Calculated properties

| Compound | Space group | Case | Theory | Remark | Result |
|---|---|---|---|---|---|
| amorphous Al2O3 on the (-201) surface of β-Ga2O3 | - | Al atom (bonded to 3 O at 1.79 to 1.93 Å; 1.7 Å from the defect's centre; 2.5 Å into the amorphous Al2O3 from the interface) at an O vacancy (charge 0; 1.9 Å into the amorphous Al2O3 from the interface) in a stack | HSE06 ΔSCF | atoms' shifts narrowly missed their lab check; one small model of the interface; the glass has partly ordered; the frozen core made Al's shifts 12% off in test molecules | core-level Al 2p binding-energy shift (relative to the same atom without the defect) -0.83 eV |
| a-InGaO (In:Ga = 1:2) | - | O atom (of a hydroxyl; neighbours Ga at 1.87 Å (which has 4 O), Ga at 2.00 Å (5 O); H at 0.982 Å; 0.98 Å from the defect) at interstitial H (charge -1; as a hydroxyl; nearest metals Ga at 2.3 Å, Ga at 2.4 Å, Ga at 2.6 Å, Ga at 3.0 Å and In at 3.3 Å) | r2SCAN ΔSCF | a learned potential made the glass; metals trap two of the electrons, and in HSE06 such forms are almost never as stable as charge +1; without the cell's charged background, about 0.2 eV higher per unit of positive charge | core-level O 1s binding-energy shift (relative to its element's mean in the defect-free film) 1.31 eV |
| monoclinic HfO2 | P21/c | La on Hf's site next to Ta on Hf's site, charge +1, spin 1/2, about C1 symmetry, nucleus: Hf with 7 O at 2.02 to 2.49 Å, 2.04 Å from the atom with the most spin | DFT-HSE06 | the isotropic part lacks core polarization | isotropic ¹⁷⁷Hf hyperfine coupling a -22.0 MHz; axial ¹⁷⁷Hf hyperfine coupling b (A∥ = a + 2b) -0.96 MHz |
| Si2H6* → 2 SiH3* on Si-terminated tetragonal MoSi2(112) with 19.4 Mo/nm² preadsorbed | - | surface cell area 1.24 nm² | harmonic transition-state theory on RPBE//rev-vdW-DF2 | the surface itself rearranges; the layer rearranges into a lower form than its reference; an adsorbed state may be short-lived; it may split as it lands; the path may rise further; only an estimate, as no saddle converged; further bonds break past the saddle | log10 of the forward rate constant in s⁻¹ (200 °C) 7.3; log10 of the forward rate constant in s⁻¹ (300 °C) 8.0; log10 of the forward rate constant in s⁻¹ (400 °C) 8.5 |
| the reaction H2* + Br* → HBr* + H* on Si-terminated HfSi(210) (axes b < c < a) | - | - | rev-vdW-DF2 | not checked against measurements | reaction energy (each species adsorbed separately) 1.38 eV |
| NiSi2 | Fm-3m | Os diffusion via vacancies, at a Ni lattice site with a paired Ni vacancy, rich limits bounded by the pure elements or by spontaneously forming vacancies, no competing compounds included | RPBE on r2SCAN geometries | the same calculation in r2SCAN missed its lab check; diffusion in real samples may be far faster | activation energy of diffusion with equilibrium vacancies (Ni-rich) 6.15 eV; activation energy of diffusion with equilibrium vacancies (Si-rich) 5.21 eV |
| 4H-SiC | P63mc | B_C–Sc_Si center, most favourable atomic arrangement for each defect charge | DFT-HSE06 | not checked against measurements | change in formation energy at a hydrostatic volume change of -1.5% (charge -1, Fermi level at the valence band top) 296 meV; change in formation energy at a hydrostatic volume change of +1.5% (charge -1, Fermi level at the valence band top) -292 meV; change in formation energy at -2% biaxial strain in the (001) plane (charge -1, Fermi level at the valence band top) 624 meV; change in formation energy at +2% biaxial strain in the (001) plane (charge -1, Fermi level at the valence band top) -839 meV; change in formation energy at -1% strain under uniaxial stress along [100] in the most favourable orientation (charge -1, Fermi level at the valence band top) 44 meV; change in formation energy at +1% strain under uniaxial stress along [100] in the most favourable orientation (charge -1, Fermi level at the valence band top) -235 meV |
| TaB2 | P6/mmm | Cd diffusion via vacancies, on the Ta sublattice, in a pair with one Ta vacancy | DFT-r2SCAN | a structure wasn't relaxed in its final electronic state | Bader charge of Cd (at the transition state) 0.60 e; magnetic moment of Cd (at the transition state) 0.05 μB; relaxation volume (at the transition state) 7.9 Å³; shortest Cd-B distance (at the transition state) 2.31 Å; shortest Cd-Ta distance (at the transition state) 2.62 Å |
| gas-phase proton-transfer reaction RuO(OH)F3 + H2O → RuO(OH)2F2 + HF | - | - | CCSD(T)//ωB97X-D3(BJ) | the same calculation in ωB97M-V missed its lab check on activation energies; its basis overbinds saddles with such heavy atoms, so the barrier is probably too low | activation enthalpy at 298 K (from separated reactants, singlet path) 1.0 kJ/mol |
| amorphous SiO2 slab bearing 4.1 OH per square nanometer of surface | - | band of the N-C stretch of CH3 bonded to N (mixed with the N-C stretch of CH2 bonded to C and N; one mode per cell) at the reacting site after the step O-H* + (O)2Hf(NEtMe)2* → (O)3Hf(NEtMe)* + HNEtMe (earlier: Hf(NEtMe)4 binds at O-H and loses NEtMe as HNEtMe, then the grafted group loses NEtMe as HNEtMe to another O-H), cell area 1.5 nm² | DFT-PBEsol | not checked against measurements; one small patch, and a learned potential made the glass; the product may have lower forms; rough, from few k-points | infrared intensity (per cell, summed over both in-plane directions) 53 km/mol |
| reaction Ru(cymene)(chd)* → Ru(cymene)* + chd* on Ru(0001) precovered with 3.8 NH per nm² | - | 1.59 nm² cell, chd: 1,3-cyclohexadiene, cymene: p-cymene | r2SCAN+rVV10//rev-vdW-DF2 | the same calculation in rev-vdW-DF2 missed its lab check on clean surfaces' barriers; the path may rise further; any barrier to entering the layer is left out; only an estimate, as no saddle converged | energy of the transition state relative to the gas-phase reactant -0.18 eV |
| As monovacancy near the interface of HfO2-capped, In-terminated InAs(001) | - | 8.1 Å into the InAs from interface 1, the upper cation-terminated (001) face of InAs against HfO2, site bonded to 4 In | DFT-r2SCAN | one site in one model; includes a wider rearrangement of the stack; not converged with the cell's size; the same calculation in HSE06 missed its lab check | effective correlation energy U (charge -2) -0.14 eV; effective correlation energy U (charge -3) 0.69 eV |
| P-substituted InGaZnO4 (R3m, 11.1% of the Zn sublattice, 1.4×10²¹ cm⁻³) | - | layered Ga/Zn ordering, periodically repeated neutral impurities of Cs symmetry, r2SCAN lattice of the pure host crystal, spin-orbit coupling not included | DFT-r2SCAN | the same calculation in HSE06 missed its lab check; the host is distorted throughout the cell; another form is close in energy, and other methods may prefer it | rise of the absorption edge (undoped host with as many electrons in rigid bands) 1.350 eV; optical effective mass (undoped host with as many electrons in rigid bands) 0.467 m_e; unscreened plasma energy (undoped host with as many electrons in rigid bands) 2.01 eV |
| reaction Ir(EtCp)(cod)* → Ir(cyclo[C(CHCH3)CHCHCHCH])(cod)* + H* on Ir(211) precovered with 7.7 NH per nm² | - | 1.82 nm² cell, cod: 1,5-cyclooctadiene | harmonic transition-state theory on r2SCAN+rVV10//rev-vdW-DF2 | the same calculation in rev-vdW-DF2 missed its lab check on clean surfaces' barriers; an adsorbed state may be short-lived; may be too fast, as any rise to the separated fragments isn't counted | log10 of the forward rate constant in s⁻¹ (200 °C) 0.1; log10 of the forward rate constant in s⁻¹ (300 °C) 2.3; log10 of the forward rate constant in s⁻¹ (400 °C) 4.0 |
| a shorted capacitor of polar (Pca21) Hf0.5Zr0.5O2 (001) between TiC(110) electrodes | - | 8 cation planes thick, ordered alloy, rock-salt TiC strained to fit the film, single domain, polarization counted from cubic fluorite | PBEsol with a finer k-mesh on r2SCAN+rVV10 geometries | the same calculation in HSE06 missed its lab check; an electrode reconstructed; an interface reacted | electron barrier (interface that the polarization points away from) 1.59 eV; electron barrier (interface that the polarization points toward) 1.08 eV; hole barrier (interface that the polarization points away from) 2.45 eV; hole barrier (interface that the polarization points toward) 2.96 eV |
| hydroxylated m-ZrO2(-111) at a bridging OH coverage of 4.5 nm⁻² | - | Ru atom (bonded to 8 C) of intact adsorbed RuCpEt(CO)2, surface coverage 0.75 nm⁻² | PBEsol ΔSCF on r2SCAN+rVV10 geometries | not checked against measurements; less sure for a transition metal in a compound | core-level Ru 3d5/2 binding-energy shift (relative to Ru bonded to 8 C in gaseous RuCpEt(CO)2) -0.25 eV |
| h-BN (monolayer, free-standing), defect: Hf_B | - | - | DFT-HSE06 | - | most stable charge with Fermi level in mid gap 0.00 e; highest stable charge 1 e; lowest stable charge 0.00 e |
| InGaZnO4 in the amorphous phase | - | O atom (bonded to 1 In, 2 Ga and 1 Zn; 3.33 Å from the defect) at an O vacancy with one H 4.2 Å away (charge -1; as H on metal; the missing O was bonded to 2 In, 1 Ga and 1 Zn; the metals nearest to the vacant site are In at 1.6 Å, In at 2.0 Å, Zn at 2.2 Å, Ga at 3.3 Å and Ga at 3.4 Å) | DFT-r2SCAN | not checked against measurements; a learned potential made the glass; metals trap two of the electrons, and in HSE06 such forms are almost never as stable as charge +1; without the cell's charged background, about 0.2 eV higher per unit of positive charge; with the core hole its sign may differ | initial-state O 1s binding-energy shift (relative to its element's mean in the defect-free film) 0.10 eV; initial-state O 1s binding-energy shift (relative to the same atom without the defect) -0.30 eV |
| alpha-Al2O3 | R-3c | W_i, total magnetization (μB): 1 for q = -1, 0 for q = -2 | DFT-HSE06 | one charge is never the lowest (negative U) | transition level above valence band (-1/-2) 6.85 eV; transition level below conduction band (-1/-2) 1.26 eV |
| Cl elimination from SiCl3OC(CH3)(CHC(CH3)(O))* on Sc/Si-terminated ScSi(010), lattice axes ordered c < a < b, yielding SiCl2OC(CH3)(CHC(CH3)(O))* + Cl* | - | - | optB88-vdW//rev-vdW-DF2 | the same calculation in rev-vdW-DF2 missed its lab check; a lower, chelated state may have been missed; it probably has a faster way to split | activation barrier from the adsorbed reactant 0.06 eV |
| a single Cr adatom on monolayer MoTe2 | - | - | HSE06+D3(BJ)//r2SCAN+rVV10 | the same calculation in r2SCAN+rVV10 missed its lab check on metal adatoms | adsorption energy from the free atom (negative if bound) -1.291 eV |
| a (001) superlattice of anatase TiO2 and HfO2 | - | 2 and 1 cation planes in turn, stress-free, space group C2/c, the ideal anatase cell's axes a ≤ b, single domain at 0 K and fixed strain | DFT (LDA) | the same calculation in r2SCAN+rVV10 missed its lab check | permittivity between fields of ±1 MV/cm (normal to the layers) 20.1; polarization induced by 1 MV/cm (normal to the layers) 1.69 μC/cm²; energy density stored at 1 MV/cm (normal to the layers) 0.84 J/cm³ |
| Si2Cl6 adsorbed on Si-terminated C54-TiSi2(111) precovered with 1.7 C6H6 per nm² | - | 1.82 nm² cell | r2SCAN+rVV10//rev-vdW-DF2 | the same calculation in rev-vdW-DF2 missed its lab check on clean surfaces; the clean surface's cell may differ in width | change in adsorption energy from the clean surface (positive if weaker) -0.18 eV |
| vacancy on the C sublattice near the nitrided SiO2/4H-SiC interface on the polar faces | - | 3.8 Å into the 4H-SiC from interface 1, the Si face, (0001), of 4H-SiC against nitrided SiO2, at a site bonded to 4 Si | DFT-HSE06 | one site in one model | net spin moment (charge state -1) 1 μB; shortest distance across the vacancy, Si-Si (charge state -1) 2.63 Å; largest Hirshfeld spin of one atom, on Si (charge state -1) 0.25 μB |